We ran r²SCAN on aluminum in an interstitial position (Alᵢ) in Zn₂SiO₄ phase IV (remark: with one Zn atom pushed out of its site) and found that its volume that one added Al atom takes up is 25.6 Å³.